At the BEEF-vdW on rev-vdW-DF2 geometries level, an ordered monolayer of the phosphonic acid C6H6F9O3P (R-PO(OH)2 → RPO3H* + ½ H2, R = 1H,1H,2H,2H-perfluorohexyl) on pristine TiN(100) (grafting density 3.74 molecules/nm², 2 per simulation cell) (remark: this kind of calculation missed its lab check; such changes were mostly too negative) shows a work-function modification Δϕ due to the coating of 2.30 eV.
According to optB88-vdW on rev-vdW-DF2 geometries, an ordered monolayer of the sulfonic acid C4H10O3S (R-SO3H → RSO3* + ½ H2, R = butyl) on bare (111)-oriented silver surface (grafting density 3.97 molecules/nm², 2 per simulation cell) (remark: this kind of calculation missed its lab check; such changes were mostly too negative; noisy by about 0.05 eV) has a work-function modification Δϕ due to the coating of 0.07 eV.